When an extra Ru atom in amorphous TiO2 (charge +2, Fermi level at mid-gap, mean over cells' lowest sites) is calculated with PBEsol on r2SCAN geometries (remark: not checked against measurements; a learned potential made the glass), the solution energy (against bulk Ru) is 0.24 eV and the solution energy (against a free Ru atom) is -7.53 eV.
When Gd,Ga-codoped polar orthorhombic (Pca2_1) Hf0.5Zr0.5O2 with Gd on 3.12% and Ga on 3.12% of the cation sites and compensating vacancies on 1.56% of the O sites (0 GPa, Hf15Zr15GdGaO63 quasirandom supercell, single configuration) is calculated with HSE06 (remark: not checked against measurements), the Hill bulk modulus is 205 GPa and the Hill shear modulus is 100 GPa.
We ran r2SCAN on a Zn atom (bonded to 4 O; 2.50 Å from the defect) at an O vacancy holding one H (charge -1; as H on metal; the missing O was bonded to 1 In and 2 Ga; nearest metals Ga at 1.4 Å, In at 1.9 Å, Ga at 2.1 Å, In at 3.4 Å and Ga at 3.5 Å) in In-Ga-Zn oxide (amorphous, 1:4:1 metal atomic ratio) (remark: not checked against measurements; a learned potential made the glass; metals trap two of the electrons, and in HSE06 such forms are almost never as stable as charge +1; without the cell's charged background, about 0.2 eV higher per unit of positive charge; with the core hole its sign may differ) and found that its initial-state Zn 1s binding-energy shift (relative to its element's mean in the defect-free film) is 0.35 eV and its initial-state Zn 1s binding-energy shift (relative to the same atom without the defect) is -0.04 eV.
When a C atom (in C6H18HfN3; bonded to 3 H and C; one of 2 alike) of the adsorbed product of the step N-Hf(NEtMe)3* + NH3 → N-Hf(NH2)(NEtMe)2* + HNEtMe (earlier: Hf(NEtMe)4 binds at N-H and loses NEtMe as HNEtMe) on β-Si3N4(0001) with 6.0 NH2 and 6.0 NH per nm² (coverage 0.67 per nm²) is calculated with HSE06 ΔSCF on r2SCAN+rVV10 geometries (remark: not checked against measurements; the product may have lower forms), the core-level C 1s binding-energy shift (relative to C bonded to 3 H and C in gaseous Hf(NEtMe)4) is -1.61 eV.
When one Co adatom on unsupported monolayer graphene bearing a divacancy in the 555-777 configuration is calculated with RPBE on r2SCAN+rVV10 geometries (remark: the same calculation in r2SCAN+rVV10 missed its lab check), the binding energy (at its deepest site, against the free atom, positive if bound) is 1.55 eV, the energy relative to the free atom (at the transition state for passing through) is 0.71 eV, the energy relative to an adatom on the pristine sheet (at its deepest site) is -1.42 eV and the energy relative to an adatom on the pristine sheet (at the transition state for passing through) is 0.85 eV.
When As on Sb's site in orthorhombic Sb2Se3 (space group Pnma) (on the 4c site with 5 Se neighbours at a mean 2.84 Å) is calculated with r2SCAN+rVV10, the Bader charge of the As atom (defect charge +2) is 0.58 e, the Bader charge of the As atom (defect charge 0) is 0.60 e and the Bader charge of the As atom (defect charge -2) is 0.28 e.
When the (10-13) surface of VSi2 (space group P6222) (outer planes as cut: Si2/Si/V2/Si at depths of 0.0/0.3/0.6/1.0 Å) is calculated with rev-vdW-DF2 (remark: not checked against measurements), the work function is 4.98 eV. In the lab, VSi2 (P6222) shows a work function of 3.2 eV (298 K).
We ran r2SCAN+rVV10//PBE0-D3(BJ) on the gas-phase reaction WO2Cl2 → WO2Cl + Cl and found that its reaction enthalpy at 298 K is 458.1 kJ/mol.
When the reaction Ru(C2H5)Cp(CO)2* → Ru(C2H4)Cp(CO)2* + H* on Ru(10-11) is calculated with harmonic transition-state theory on RPBE//rev-vdW-DF2 (remark: a ligand is bound by another atom than usual), the log10 of the backward rate constant in s⁻¹ (300 °C, per site at unit coverages) is -9.1.
We ran r2SCAN on interstitial O in amorphous In-Ga-Zn oxide (In:Ga:Zn = 1:1:2) (charge 0, as a peroxide ion, with O bonded to Zn at 1.98 Å, In at 2.30 Å, In at 2.33 Å, and O bonded to Zn at 2.05 Å, Zn at 2.30 Å) (remark: a learned potential made the glass; the holes would rather be in the valence band) and found that its O-O bond length is 1.490 Å, its highest harmonic wavenumber of the defect's atoms, with the host held is 853 cm-1 and its mean Bader charge of that O is -0.71 e.
We ran RPBE//rev-vdW-DF2 on the carbon-depositing step CCO* → CO* + C* on the (111) face of rhodium and found that its activation barrier from the adsorbed reactant is 0.60 eV.
We ran r2SCAN+rVV10 on Ti(OiPr)4 adsorbed on hydroxylated monoclinic HfO2(-111), with 2.3 terminal OH and 2.3 bridging OH per nm² (intact molecule, surface coverage 0.57 nm^-2) and found that its net Bader charge on the adsorbate is 0.00 e and its vacuum level shift on adsorption is -0.66 eV.
When MoCl5 adsorbed on a full inhibitor layer of 1-hexyne (bound by BuCCH → C6H9* + ½ H2; 5.6 per nm²), less one molecule per cell, on pristine TiN(100) (1.78 nm² supercell) is calculated with transition-state theory on r2SCAN+rVV10 (remark: not checked against measurements; the adsorbed precursor is ionized, so this holds only at about one per cell; with estimated vibrations), the Arrhenius activation energy of molecular desorption (400 °C) is 1.55 eV, the log10 of the prefactor of molecular desorption in s⁻¹ (400 °C) is 16.8, the log10 of the rate constant of molecular desorption in s⁻¹ (250 °C) is 1.9, the log10 of the rate constant of molecular desorption in s⁻¹ (400 °C) is 5.3 and the log10 of the rate constant of molecular desorption in s⁻¹ (550 °C) is 7.4.
We ran rev-vdW-DF2//r2SCAN+rVV10 on the etch step (*Si)3SiF + FNO(g) → (*Si)2SiF2 + *Si(NO) (FNO breaking the Si-Si back bond) on F-terminated Si(111) with one F per top-layer Si atom (1.15 nm² surface cell) (remark: not checked against measurements; other bonds change too) and found that its reaction energy (from the separated reactants to the product) is -2.59 eV.
When a freestanding 1.19-nm-thick (10-10)-oriented thin film of hexagonal Os (osmium) (space group P6_3/mmc) (conduction along [0001] at 300 K, 10 layers of atoms, each face ending in Os and cut 0.79 Å above the layer beneath) is calculated with PBEsol on rescaled r2SCAN geometries (remark: not checked against measurements; functionals differ widely on its moments), the ballistic conductance per width is 15.9 G₀/nm, the ballistic conductance per cross-sectional area is 1.04 ×10¹⁵ S/m², the ratio to the bulk's ballistic conductance per area is 0.720 and the ratio to the bulk's conductivity (at the same constant relaxation time) is 0.420.
When the reactant complex of the gas-phase insertion Pt(CH3)2(cod) + SiCl2 → Pt(SiCl2CH3)(CH3)(cod) (singlet; cod: 1,5-cyclooctadiene) is calculated with ωB97X-D3(BJ), the Pt-C distance (bond that the reaction breaks) is 2.06 Å, the Pt-C Mayer bond order (bond that the reaction breaks) is 0.94, the Pt-Si distance (bond that the reaction forms) is 2.67 Å, the Pt-Si Mayer bond order (bond that the reaction forms) is 0.47, the Si-C distance (bond that the reaction forms) is 3.03 Å and the Si-C Mayer bond order (bond that the reaction forms) is 0.05.
When NO adsorbed on Si-terminated TaSi2(10-12) is calculated with RPBE//rev-vdW-DF2 (remark: the same calculation in rev-vdW-DF2 missed its lab check; the surface itself rearranges), the adsorption energy (negative if bound) is -2.05 eV and the formation energy (against NH3(g), H2O(g) and H2(g)) is 2.05 eV.
When the gas-phase dissociative electron attachment e⁻ + MnCp(NH2) → MnCp + NH2⁻ is calculated with PBE0-D3(BJ)//ωB97X-D3(BJ) (remark: not checked against measurements), the thermochemical threshold energy at 0 K is 2.63 eV.
When interstitial N in HfZrO4 (space group Pc) (polar orthorhombic phase, Hf and Zr in alternate (001) planes, charge -2, spin 1/2, about C1 symmetry, nucleus: O with 1 N at 2.05 Å, 3 Zr at 2.12 to 2.75 Å and 1 Hf at 2.14 Å, part of the defect, 2.05 Å from the atom with the most spin) is calculated with r2SCAN on HSE06 geometries (remark: this charge is never the stable one), the net spin on the atom (in its Voronoi cell) is 0.205 electrons.
We ran scalar-relativistic r2SCAN on an isolated pair of neutral Ne and Si atoms (lowest electronic state found, spin-unrestricted) and found that its expectation value of S² (1.4 Å apart) is 2.02, its expectation value of S² (1.5 Å apart) is 2.02, its expectation value of S² (1.6 Å apart) is 2.02, its expectation value of S² (1.8 Å apart) is 2.02, its expectation value of S² (2 Å apart) is 2.02 and its expectation value of S² (2.2 Å apart) is 2.01.
When self-trapped holes (a peroxide at charge +2) in amorphous In-Zn oxide (In:Zn = 1:5) (on atoms within a few Å of an O site at the top of the valence band, originally bonded to Zn at 1.90 Å, Zn at 1.98 Å, Zn at 1.98 Å, Zn at 2.18 Å, Zn at 2.29 Å) is calculated with r2SCAN (remark: a learned potential made the glass; not checked against measurements, and a related check on crystals missed; one site in one model; the holes would rather be in the valence band), the transition level below conduction band (+2/0) is 1.16 eV and the transition level above valence band (+2/0) is -0.30 eV.
We ran ωB97M-V/SMD//B3LYP-D4 on the aqueous cleavage of the Si-O bond of Si(OSiH3)2(OCH3)-OSiH3 (a cluster model of SiO2) by F⁻ (3 further explicit waters, etchant at 1 mol/L, associative path) (remark: this method missed its lab check; in ωB97M-V/SMD it lies below a neighboring minimum, so is no barrier from that side) and found that its Gibbs energy of the first transition state relative to the separated reactants (Si-F forms, 25 °C) is 36.5 kJ/mol.
When an In atom (with a share of the trapped electrons; neighbours O at 2.08, 2.13 and 2.13 Å; nearest metal In at 2.71 Å; 3.49 Å from the defect) at interstitial H (charge -1; as a hydroxyl; nearest metals Zn at 2.2 Å, In at 2.6 Å, Zn at 2.9 Å, In at 3.1 Å and In at 3.1 Å) in a-In-Zn-O (cation ratio In:Zn = 2:1) is calculated with r2SCAN (remark: such values missed their lab check, which had only other elements; a learned potential made the glass; the structure isn't a minimum in HSE06; it may ionize in a larger cell; metals trap two of the electrons, and in HSE06 such forms are almost never as stable as charge +1; includes a lasting rearrangement of the glass), the quadrupole coupling C_Q of ¹¹⁵In is 129 MHz and the field-gradient asymmetry η is 0.79.
We ran HSE06-D3(BJ)//r2SCAN+rVV10 on the reaction H* + H* → H2(g) (recombinative desorption) at two bonded surface atoms (Al-H and N-H) on otherwise clean (10-10)-oriented GaN surface (1.32 nm² surface cell) (remark: not checked against measurements) and found that its reaction energy (to the separated products) is 1.84 eV, its reaction energy (to the adsorbed products, before desorption) is 1.54 eV and its desorption energy of the gaseous product is 0.29 eV.
When missing O atom near the interface of amorphous Al2O3 with amorphous InGa3Zn2O8 (z = 1.9 Å into a-Al2O3 (z = 0 at interface 1), bonding neighbors: 2 Al, 1 Ga) is calculated with HSE06 (remark: one site in one model; shallow levels aren't counted; a nearby site is lower; a lower state of another sort isn't counted; a lower structure may be missing), the stable charge across the gap of amorphous InGa3Zn2O8 is 2 e.
When gaseous Ge(NEt2)2 is calculated with PBE0-D3(BJ), the dipole moment is 1.23 D, the HOMO energy is -5.76 eV, the calculated HOMO-LUMO gap is 4.80 eV, the zero-point energy is 731.3 kJ/mol, the standard entropy at 298 K is 515 J/(mol K) and the harmonic wavenumber of the strongest infrared band is 3123 cm-1.
We ran transition-state theory on HSE06-D3(BJ)//r2SCAN+rVV10 on the reaction O-H* + TiBr4 → O-TiBr3* + HBr on methylated a-SiO2 representing SiOCH, with surface densities of 2.8 nm⁻² for Si-CH3 and 1.4 nm⁻² for OH (in-plane cell area 1.45 nm², pressure of the gas 10 Pa) (remark: r2SCAN+rVV10 missed its lab check on sticking probabilities; one patch of a glass that a learned potential made; the slab may have a lower form) and found that its Arrhenius activation energy of the reaction from the adsorbed state (250 °C) is 0.41 eV, its log10 of the rate constant of the reaction from the adsorbed state in s⁻¹ (250 °C) is 8.9, its log10 of the reverse rate constant in s⁻¹ (250 °C) is 6.2 and its log10 of the reaction probability per collision (250 °C) is -2.3.
When Dy-substituted Pbca HfO2 (antipolar orthorhombic), Dy/(all cations) = 18.8%, compensating O vacancy site fraction = 4.69% (0 GPa, Hf26Dy6O61 quasirandom supercell, single configuration) is calculated with PBEsol (remark: not checked against measurements; a more distorted form of the stress-free antipolar phase is lower), the shortest edge of the pseudocubic cell is 5.072 Å, the middle edge of the pseudocubic cell is 5.120 Å and the longest edge of the pseudocubic cell is 5.242 Å.
When polar orthorhombic (Pca21) ZrO2 with Zn on 3.12% of the cation sites and compensating vacancies on 1.56% of the O sites (ε_biax = -2%, (001) film, one Zr31ZnO63 SQS, monodomain, axes: 1 long, 3 along P (P = 0 in fluorite)) is calculated with LDA (remark: not checked against measurements; functionals disagree widely), the piezoelectric constant d33,f of a clamped film (along its normal) is -2.85 pm/V.
We ran r2SCAN+rVV10 on the 8-formula-unit SrHfO3 perovskite supercell with 6 Ba substituted for Sr (one quasi-random supercell, stress: none, space group: P2/m, pseudocubic axes: a ≤ b ≤ c) (remark: this method missed its lab check; its symmetry isn't settled) and found that its soft-mode frequency along a is 82 cm-1, its soft-mode frequency along b is 73 cm-1, its soft-mode frequency along c is 120 cm-1, its soft-mode share of the ionic permittivity along a is 0.19, its soft-mode share of the ionic permittivity along b is 0.21 and its soft-mode share of the ionic permittivity along c is 0.24.
When Al(CH3CH(CH2)CH3)(CH3) adspecies on the Al-terminated (110) surface of Al3Ti is calculated with optB88-vdW//rev-vdW-DF2 (remark: the same calculation in rev-vdW-DF2 missed its lab check; some starts fell apart, so it may be short-lived), the formation energy (against Al(s), CH4(g) and H2(g)) is 2.10 eV.
When an O atom (bonded to 2 In and 1 Ga; 3.76 Å from the defect) at interstitial H (charge +1; as a hydroxyl; nearest metals Ga at 2.3 Å, Ga at 2.3 Å, Zn at 2.5 Å, In at 2.9 Å and In at 3.0 Å) in amorphous InGaZnO4 of low density (5.53 g/cm³) is calculated with r2SCAN (remark: not checked against measurements; a learned potential made the glass; includes a lasting rearrangement of the glass; without the cell's charged background, about 0.2 eV higher per unit of positive charge; with the core hole its sign may differ), the initial-state O 1s binding-energy shift (relative to its element's mean in the defect-free film) is -0.10 eV and the initial-state O 1s binding-energy shift (relative to the same atom without the defect) is -0.05 eV.